Simulation summary

## zinc-blende CSi, point defect O_C, 3C polytype, charge +1, spin 1/2, about Td symmetry
HSE06 results
remark: the cell is far too small for this state
net spin on all the C atoms: 0.20 electrons
net spin on all the O atoms: 0.02 electrons
net spin on all the Si atoms: 0.78 electrons

## alpha-quartz O2Si, C_Si-Ge_Si, charge +1, spin 1/2, about C1 symmetry
PBEsol on HSE06 geometries results
net spin on all the C atoms: 0.00 electrons
net spin on all the Ge atoms: 0.00 electrons
net spin on all the O atoms: 1.01 electrons
net spin on all the Si atoms: -0.01 electrons

## diamond (C), N_C-Vac_C, charge -2, spin 1/2, about Cs symmetry
HSE06 results
net spin on all the C atoms: 0.99 electrons
net spin on all the N atoms: 0.01 electrons

## Si, Pt_Si-C_i, charge -1, spin 1/2, about Cs symmetry
HSE06 results
net spin on all the C atoms: 0.59 electrons
net spin on all the Pt atoms: 0.00 electrons
net spin on all the Si atoms: 0.41 electrons